1. MgSb4Te7 in P-3m1, No. 164, neutral vacancy on the Sb sublattice (site 1 of 2), 48-atom host supercell: r2SCAN+D3(BJ) avg. 1NN radial relaxation around the defect (+ outward, − inward) -0.039 Å, maximum atomic displacement in the host lattice 0.282 Å
2. Mg3Pb3P2TeO14 in P321, No. 150, substitutional F impurity at the O site (site 3 of 3), substitution level 1/28: HSE (remark: doubtful: two programs disagree under PBEsol) substitution energy E_sub 1.45 eV